First-principles data

Ga4Ti2Ca (100) (space group #139), film 6.8 angstroms in thickness by DFT-r2SCAN -> work function 4.52 eV